Computed values

GGA-PBEsol gives ZrTi3N2 [Imma] (at 2 GPa) a V/N of 12.8 Å3/atom.

AM05 predicts that cubic MoGa3 [Pm-3m, No. 221] has a V/N of 15.0 Å3/atom.

rVV10 predicts that Ge2SeTe [R3m] (-1.5% uniaxial strain along [1-100]) (remark: without LO-TO splitting) has a highest-frequency Γ mode without LO–TO splitting of 201 cm⁻¹.

LDA+U gives orthorhombic ordered FrMnBr0.5Cl2.5 [Amm2, No. 38] (remark: not the ground state) a magnetization M of 1.00 Bohr magnetons per atom.